Simulation summary

compound & space group & case & method & remark & result \\
\hline
tetragonal ordered Zr3ZnAl0.5In1.5 & I4mm, no. 107 & - & DFT-r2SCAN & - & E_f -0.39 eV/atom \\
Hf2NbGe & P4/mmm & - & PET-OMAD-S (machine-learned potential) & - & bulk elastic modulus 126 GPa \\
LaHBrI & R3m & at 1.5 GPa & HSE06+D3 & - & average volume per atom 26.3 A^3/atom \\
tetragonal Zr4Cu3In & P4/mmm, no. 123 & - & DFT-PBEsol & - & average DOS within approximately ±0.2 eV of the Fermi level 0.968 states/eV per atom \\
HfZrS4 & P2/m & -3% uniaxial strain along [010], other dimensions held & TASK & - & calculated minimum direct band gap 1.503 eV \\
orthorhombic CsCu2F3 & Immm, no. 71 & - & PET-MAD-S 1.6 (machine-learned potential) & doubtful: it relaxed to a cell whose proportions differ from the given one's by over 8% & minimum optical phonon frequency ω_min at the Γ point (imaginary modes negative) -53.74 1/cm \\
orthorhombic Li3Nb2VCo3Al3 & Imm2, no. 44 & - & DFT-PBEsol & doubtful & conduction-band effective mass 0.37 mₑ \\
orthorhombic ordered Ba0.25Sr0.5Ca0.25Se & Cmmm, no. 65 & - & DFT-PBEsol & - & bulk elastic modulus 45 GPa \\